Simulation summary

bare W(110) surface, reaction Hf(MeCp)2Me2 → C14H19Hf* + H* (by C-H scission; Hf(MeCp)2Me2 = dimethylbis(methylcyclopentadienyl)hafnium) at a full inhibitor layer of acetic acid (bound by AcOH → C2H3O2* + ½ H2; 7.4 per nm²), in-plane cell area 1.48 nm², pressure of the gas 10 Pa by transition-state theory on r2SCAN+rVV10 (remark: not checked against measurements; from a constrained structure, not a true saddle; the final products' energy is unknown; the inhibitors move aside, over an unknown barrier; with estimated vibrations) → log10 of the site-normalized net reaction rate in s⁻¹ at 150 °C, with competing channels neglected -51.4, log10 of the site-normalized net reaction rate in s⁻¹ at 250 °C, with competing channels neglected -42.2, log10 of the site-normalized net reaction rate in s⁻¹ at 350 °C, with competing channels neglected -35.9